Zn4Au3Ir [P4/mmm] by DFT-r2SCAN -> principal component of the electric field gradient at the iridium site 6.37 ×10²¹ V/m², Ir-site field-gradient asymmetry parameter 0.00, Ir quadrupolar coupling magnitude 126 MHz, position of the highest-frequency peak in the iridium NQR spectrum 62.9 MHz
In4Ir4Ba3 [I-43m] by DFT-r2SCAN -> principal component of the electric field gradient at the iridium site -12.8 ×10²¹ V/m², Ir-site field-gradient asymmetry parameter 0.00
Pt4Ni3Hf [I4/mmm] by DFT-r2SCAN -> principal component of the electric field gradient at the hafnium site -11.2 ×10²¹ V/m², Hf quadrupolar coupling magnitude 915 MHz, position of the highest-frequency peak in the hafnium NQR spectrum 196 MHz, principal component of the electric field gradient at the platinum site 9.76 ×10²¹ V/m², Pt-site field-gradient asymmetry parameter 0.26
ZnRhMg6Ba2 [R-3m] by DFT-r2SCAN -> principal component of the electric field gradient at the barium site -6.15 ×10²¹ V/m², Ba-site field-gradient asymmetry parameter 0.00, Ba quadrupolar coupling magnitude 35.1 MHz, position of the highest-frequency peak in the barium NQR spectrum 17.6 MHz, principal component of the electric field gradient at the magnesium site -2.45 ×10²¹ V/m², Mg-site field-gradient asymmetry parameter 0.13
AuRa2 [Pnnm] by DFT-r2SCAN -> principal component of the electric field gradient at the gold site -1.70 ×10²¹ V/m², Au-site field-gradient asymmetry parameter 0.26, Au quadrupolar coupling magnitude 22.4 MHz, position of the highest-frequency peak in the gold NQR spectrum 11.3 MHz
Bi2Au2Sr [I4/mmm] by r2SCAN+rVV10 -> principal component of the electric field gradient at the gold site -25.1 ×10²¹ V/m², Au-site field-gradient asymmetry parameter 0.00
In3ZnPt2La3 [P-62m] by DFT-r2SCAN -> principal component of the electric field gradient at the platinum site 39.2 ×10²¹ V/m², Pt-site field-gradient asymmetry parameter 0.00
In8Au2Rh3 [Cmmm] by DFT-r2SCAN -> principal component of the electric field gradient at the gold site 3.10 ×10²¹ V/m², Au-site field-gradient asymmetry parameter 0.01, Au quadrupolar coupling magnitude 41.0 MHz, position of the highest-frequency peak in the gold NQR spectrum 20.5 MHz
Al3PtMg [P21/m] by DFT-r2SCAN -> principal component of the electric field gradient at the platinum site -15.8 ×10²¹ V/m², Pt-site field-gradient asymmetry parameter 0.25
Ir5HfSc4 [P4/mmm] by DFT-r2SCAN -> principal component of the electric field gradient at the hafnium site -2.85 ×10²¹ V/m², Hf quadrupolar coupling magnitude 232 MHz, position of the highest-frequency peak in the hafnium NQR spectrum 49.8 MHz
AuNiMn [Imm2] by DFT-r2SCAN -> principal component of the electric field gradient at the gold site -11.5 ×10²¹ V/m², Au-site field-gradient asymmetry parameter 0.62, Au quadrupolar coupling magnitude 152 MHz, position of the highest-frequency peak in the gold NQR spectrum 80.7 MHz
ZnCaBa [I4mm] by DFT-r2SCAN -> principal component of the electric field gradient at the calcium site 1.39 ×10²¹ V/m², Ca-site field-gradient asymmetry parameter 0.00
Zn6Au2Cu [Immm] by DFT-r2SCAN -> principal component of the electric field gradient at the gold site 16.9 ×10²¹ V/m², Au-site field-gradient asymmetry parameter 0.47
ZnIr2Sr2 [Immm] by DFT-r2SCAN -> principal component of the electric field gradient at the iridium site -18.7 ×10²¹ V/m², Ir-site field-gradient asymmetry parameter 0.77
Zn2Pt4HfMg [P4/mmm] by DFT-r2SCAN -> principal component of the electric field gradient at the hafnium site 3.20 ×10²¹ V/m²
orange HgI2 [P42/nmc] by r2SCAN+rVV10 -> principal component of the electric field gradient at the mercury site 2.72 ×10²¹ V/m², Hg-site field-gradient asymmetry parameter 0.31, Hg quadrupolar coupling magnitude 25.5 MHz, position of the highest-frequency peak in the mercury NQR spectrum 12.9 MHz
GaZn6Ir2 [C2/m] by DFT-r2SCAN -> principal component of the electric field gradient at the iridium site -10.9 ×10²¹ V/m², Ir-site field-gradient asymmetry parameter 0.69, Ir quadrupolar coupling magnitude 216 MHz, position of the highest-frequency peak in the iridium NQR spectrum 116 MHz
ZnHgBaF6 [P312] by DFT-r2SCAN -> principal component of the electric field gradient at the mercury site 10.8 ×10²¹ V/m², Hg-site field-gradient asymmetry parameter 0.00
PtNbHf2 [P4/mmm] by DFT-r2SCAN -> principal component of the electric field gradient at the platinum site -30.9 ×10²¹ V/m², Pt-site field-gradient asymmetry parameter 0.00
AuAg2PdBa8 [P2/m] by DFT-r2SCAN -> principal component of the electric field gradient at the gold site 4.08 ×10²¹ V/m², Au-site field-gradient asymmetry parameter 0.54, Au quadrupolar coupling magnitude 53.9 MHz, position of the highest-frequency peak in the gold NQR spectrum 28.2 MHz
PtErSi [Pnma] by DFT-r2SCAN -> principal component of the electric field gradient at the platinum site 16.4 ×10²¹ V/m², Pt-site field-gradient asymmetry parameter 0.22
PtZn2Ga [C2/m] by DFT-r2SCAN -> principal component of the electric field gradient at the platinum site -6.22 ×10²¹ V/m², Pt-site field-gradient asymmetry parameter 0.19
PtTiBa [P4/nmm] by DFT-r2SCAN -> principal component of the electric field gradient at the platinum site -14.1 ×10²¹ V/m², Pt-site field-gradient asymmetry parameter 0.00
PtMnTe4 [C2/m] by r2SCAN+rVV10 -> principal component of the electric field gradient at the platinum site -4.16 ×10²¹ V/m², Pt-site field-gradient asymmetry parameter 0.94
PtZr2Si2 [C2/m] by DFT-r2SCAN -> principal component of the electric field gradient at the platinum site 13.2 ×10²¹ V/m², Pt-site field-gradient asymmetry parameter 0.92
Ga2IrRu [P4/mmm] by DFT-r2SCAN -> principal component of the electric field gradient at the iridium site 10.1 ×10²¹ V/m², Ir-site field-gradient asymmetry parameter 0.00
AgIrTi4 [P4/mmm] by DFT-r2SCAN -> principal component of the electric field gradient at the iridium site -6.62 ×10²¹ V/m², Ir-site field-gradient asymmetry parameter 0.00, Ir quadrupolar coupling magnitude 131 MHz, position of the highest-frequency peak in the iridium NQR spectrum 65.3 MHz
IrMnYSi2 [I-4m2] by DFT-r2SCAN -> principal component of the electric field gradient at the iridium site 2.40 ×10²¹ V/m², Ir-site field-gradient asymmetry parameter 0.24, Ir quadrupolar coupling magnitude 47.4 MHz, position of the highest-frequency peak in the iridium NQR spectrum 23.9 MHz, Si-site field-gradient asymmetry parameter 0.68
CuPt3Sc3Ge2 [P-62m] by DFT-r2SCAN -> principal component of the electric field gradient at the platinum site -9.66 ×10²¹ V/m², Pt-site field-gradient asymmetry parameter 0.96
HgK2Br2Cl2 [Pbam] by r2SCAN+rVV10 -> principal component of the electric field gradient at the mercury site -17.4 ×10²¹ V/m², Hg-site field-gradient asymmetry parameter 0.28
IrCa3Ba [Pm-3m] by DFT-r2SCAN -> principal component of the electric field gradient at the barium site -0.71 ×10²¹ V/m², Ba-site field-gradient asymmetry parameter 0.00, Ba quadrupolar coupling magnitude 4.03 MHz, position of the highest-frequency peak in the barium NQR spectrum 2.01 MHz, Ca-site field-gradient asymmetry parameter 0.03
IrY3Se2 [Fddd] by DFT-r2SCAN -> principal component of the electric field gradient at the iridium site -5.01 ×10²¹ V/m², Ir-site field-gradient asymmetry parameter 0.15, Ir quadrupolar coupling magnitude 98.8 MHz, position of the highest-frequency peak in the iridium NQR spectrum 49.6 MHz